formula & space group & functional & surface energy per unit area [J/m^2] \\
\hline
rhombohedral CdAlSbS (01-18) & R3m & r²SCAN & 0.6 \\